Simulation summary

According to DFT-PBEsol, tetragonal Au<sub>2</sub>Ti (space group P4/nmm) has a DOS near E<sub>F</sub> (about ±0.2 eV) of 0.460 states/eV per atom, a Voigt–Reuss–Hill shear modulus of 50.04 GPa, a VRH-averaged elastic modulus E of 136.2 GPa, a C<sub>11</sub> of 181.6 GPa, a C<sub>12</sub> of 155.9 GPa and a C<sub>13</sub> of 144.1 GPa.